| Crystal | System | Method | Remark | Energy relative to the polar phase [meV per 8-atom cell] |
|---|---|---|---|---|
| 2D NbOCl2 (monolayer, NbOI2 prototype) | in a form that is antipolar, with alternate rows of cells reversed, on the polar form's lattice | LDA | not checked against measurements | 0.4 |
| 2D NbOBr2 (monolayer, NbOI2 prototype) | non-polar counterpart constrained to the polar unit cell, with +4% strain applied biaxially | r²SCAN | not checked against measurements | 398.96 |